We ran r2SCAN+SOC on Ti3VO8 (C222, no. 21) and found that its spin part of the magnetisation is 0.08 T.
When HgGeS (Pmmn, no. 59) is calculated with r2SCAN+rVV10, the Re(ε) at 633 nm is 23 and the ε2 at 633 nm is 21.
When TiAgZnIn (P4mm) is calculated with r2SCAN meta-GGA, the compression modulus is 101 GPa.
We ran r2SCAN meta-GGA on Mg2IrGe (P63/mmc, no. 194) and found that its L* (CIELAB colour) is 76, its a* value is 0.00, its b* (CIELAB color) is 2 and its chroma in the CIE L*a*b* colour space is 2.